{"formula": "clean Al(111) single-crystal surface", "case": "ordered monolayer of the phosphonic acid C6H7O3P (R-PO(OH)2 → RPO3* + H2, R = phenyl), packing density 3.63 molecules/nm², 1 per supercell", "xc": "optB88-vdW on rev-vdW-DF2 geometries", "remark": "not checked against measurements; noisy by about 0.05 eV", "bare-substrate work function [eV]": 4.22}